[rSCAN] Ba₃SrO₄ (#221) (remark: doubtful: it includes the strain energy of another functional's geometry): energy relative to the composition-weighted average of SrO and BaO in their Fm3̄m forms = 39.93 meV atom⁻¹
[r2SCAN meta-GGA] ScRu (#221), in the unit cell of TiRu: resistivity ρ at 300 K = 4.6 μΩ·cm
[WC] A15 Nb3Sn (Pm-3n): average DOS within approximately ±0.2 eV of the Fermi level = 1.475 states/eV per atom
[GFN1-xTB (tight binding)] RuO₂ (#136), +1% biaxial strain parallel to (001): energy difference ΔE with respect to the unstrained lattice = 2.303 meV atom⁻¹, average in-plane stress (tensile positive) = 2.807 GPa